First-principles data

| compound | symmetry | case | functional | result |
|---|---|---|---|---|
| monoclinic NbMoCr2C2 | #6 | - | rMS-RPBEl | density of states within about 0.2 eV of the Fermi level 0.766 states/eV per atom |
| rhombohedral CuInSn2O6 | #146 | - | DFT-LDA | density of states within about 0.2 eV of the Fermi level 0.731 states/eV per atom |
| C15 TiCo2 | Fd-3m | - | PBEsol+SOC | density of states within about 0.2 eV of the Fermi level 1.405 states/eV per atom |
| hexagonal ScRhGe | #189 | uniaxial [11-20] strain of -1.6% | GGA-PBEsol | density of states within about 0.2 eV of the Fermi level 0.395 states/eV per atom; energy relative to the unstrained cell 2.604 meV/atom; uniaxial stress, positive in tension -3.178 GPa |
| hexagonal Ti6NiS2 | #189 | - | DFT-LDA | density of states within about 0.2 eV of the Fermi level 0.587 states/eV per atom |
| tetragonal NbCo3Zn2 | #123 | - | PBEsol+SOC | density of states within about 0.2 eV of the Fermi level 0.918 states/eV per atom; largest spin moment on one atom 0.115 μB; largest orbital moment on one atom, in size 0.008 μB |
| cubic MnCo | #221 | uniaxial [001] strain of +4.5% | DFT-LDA | density of states within about 0.2 eV of the Fermi level 1.115 states/eV per atom; mean Fermi velocity 2.749 10⁵ m/s; spin polarisation near the Fermi level 67.60 %; largest spin moment on one atom 2.497 μB; magnetocrystalline anisotropy (positive for an easy axis) 0.049 meV/atom; magnetocrystalline anisotropy per volume (positive for an easy axis) 0.727 MJ/m³ |
| tetragonal Fe3CoPd4 | #123 | - | GGA-PBEsol | density of states within about 0.2 eV of the Fermi level 0.821 states/eV per atom; spin polarisation near the Fermi level -65.40 %; largest spin moment on one atom 2.875 μB |
| MgInSnPb | P4mm | - | TM | density of states within about 0.2 eV of the Fermi level 0.419 states/eV per atom |
| tetragonal MoCrIr6 | #123 | uniaxial [100] strain of -4.5% | MS-PBEl | density of states within about 0.2 eV of the Fermi level 0.585 states/eV per atom; spin polarisation near the Fermi level 38.01 %; largest spin moment on one atom 2.258 μB |
| γ-TiCu | - | +2.25% shear deformation between [110] and [001] | SOGGA | density of states within about 0.2 eV of the Fermi level 0.598 states/eV per atom; mean Fermi velocity 3.868 10⁵ m/s; energy relative to the unstrained cell 2.165 meV/atom; shear stress 2.244 GPa |
| tetragonal BaAu2AlSn | #129 | pressurized to 0.5 GPa | r2SCAN meta-GGA | density of states within about 0.2 eV of the Fermi level 0.506 states/eV per atom |
| hexagonal Lu3O | #182 | - | HSE06 hybrid DFT | density of states within about 0.2 eV of the Fermi level 0.787 states/eV per atom |
| orthorhombic Co2Ag3Ru3 | #38 | - | GGA-PBEsol | density of states within about 0.2 eV of the Fermi level 1.168 states/eV per atom; spin polarisation near the Fermi level 0.59 %; largest spin moment on one atom 0.964 μB |
| Ti2CoAl | I4/mmm | - | DFT-LDA | density of states within about 0.2 eV of the Fermi level 0.960 states/eV per atom; spin polarisation near the Fermi level 8.63 %; largest spin moment on one atom 0.389 μB |
| hexagonal Nb4Li3 | #191 | - | GGA-PBEsol | density of states within about 0.2 eV of the Fermi level 1.038 states/eV per atom |
| monoclinic IrNi3Ge2Si2 | #6 | - | WC | density of states within about 0.2 eV of the Fermi level 0.290 states/eV per atom |
| TaPd6Al | P4/mmm | +1% uniaxial strain along [001] | SG4 | density of states within about 0.2 eV of the Fermi level 0.116 states/eV per atom; energy relative to the unstrained cell 0.904 meV/atom; uniaxial stress, positive in tension 2.035 GPa |
| tetragonal Hf2Ir2Co2InGa | #115 | - | optB88-vdW | density of states within about 0.2 eV of the Fermi level 0.607 states/eV per atom |
| Ti5Mo | Amm2 | - | vdW-DF2 | density of states within about 0.2 eV of the Fermi level 1.576 states/eV per atom |
| tetragonal WIr2Ga | #123 | - | r²SCAN-L | density of states within about 0.2 eV of the Fermi level 0.367 states/eV per atom; mean Fermi velocity 6.615 10⁵ m/s |
| tetragonal V3Re2Al | #123 | - | SOGGA | density of states within about 0.2 eV of the Fermi level 0.862 states/eV per atom; spin polarisation near the Fermi level 25.09 %; largest spin moment on one atom 0.565 μB |
| rhombohedral RbHg4P3 | #166 | - | mBEEF | density of states within about 0.2 eV of the Fermi level 0.130 states/eV per atom |
| rhombohedral NaUSe4 | #166 | - | DFT-LDA | density of states within about 0.2 eV of the Fermi level 0.993 states/eV per atom |
| rhombohedral AgCuCl6 | #148 | pressurized to 3 GPa | SCAN+rVV10 | density of states within about 0.2 eV of the Fermi level 0.803 states/eV per atom |
| tetragonal HfMn2P2 | #139 | - | BLYP | density of states within about 0.2 eV of the Fermi level 0.712 states/eV per atom |
| rhombohedral RbRuO3 | #166 | lattice fixed to that of KRuO3 | DFT-LDA | density of states within about 0.2 eV of the Fermi level 0.462 states/eV per atom |
| HfTaSeTe3 | Pm | - | HISS | density of states within about 0.2 eV of the Fermi level 0.344 states/eV per atom |
| tetragonal Ta2Pd | #140 | lattice fixed to that of Ta2Ni | SOGGA | density of states within about 0.2 eV of the Fermi level 0.893 states/eV per atom |
| O | I4/mmm | at 6 GPa | r²SCAN+D3(BJ) | density of states within about 0.2 eV of the Fermi level 0.345 states/eV per atom; mean Fermi velocity 6.152 10⁵ m/s |
| orthorhombic Ru2Co2Ni3 | #65 | lattice fixed to that of Fe2Co2Ni3 | r2SCAN meta-GGA | density of states within about 0.2 eV of the Fermi level 1.090 states/eV per atom; spin polarisation near the Fermi level -28.57 %; largest spin moment on one atom 2.015 μB |
| tetragonal BaAuZn2Ga | #107 | - | r2SCAN meta-GGA | density of states within about 0.2 eV of the Fermi level 0.490 states/eV per atom; shear modulus (Hill average) 16.88 GPa; Young's modulus (Hill average) 46.30 GPa; elastic constant C11 107.7 GPa; elastic constant C12 21.57 GPa; elastic constant C13 50.26 GPa |